Compound, Space group, System, Theory, Minimum optical phonon frequency ω_min at the Γ point (imaginary modes negative) [cm-1]
hexagonal ordered Si0.25Ge0.75, "P-6m2, No. 187", "+2% uniaxial strain along [1-100], other dimensions held", Tersoff (force field), 74.89
ScCdInC2, P-4m2, -, DFT-PBE, -48.64
cubic RuSi2, "Fm-3m, No. 225", on the lattice of CoSi2, optB88-vdW, 369.1
monoclinic GeSi2, "C2/m, No. 12", +2.4% uniaxial strain along [100], GFN1-xTB (tight binding), 88.66